| formula | case | method | remark | initial-state O 1s binding-energy shift (relative to its element's mean in the defect-free film) [eV] | initial-state O 1s binding-energy shift (relative to the same atom without the defect) [eV] |
|---|---|---|---|---|---|
| InGaZnO4 with an amorphous structure | O atom (bonded to 1 In, 1 Ga and 1 Zn; 2.71 Å from the defect) at interstitial H (charge -1; as H on metal; nearest metals In at 1.8 Å, In at 2.0 Å, Ga at 3.0 Å, Ga at 3.0 Å and In at 3.1 Å) | r2SCAN | not checked against measurements; a learned potential made the glass; usually not the lowest form at this charge; includes a lasting rearrangement of the glass; without the cell's charged background, about 0.2 eV higher per unit of positive charge; with the core hole its sign may differ | -0.18 | 0.07 |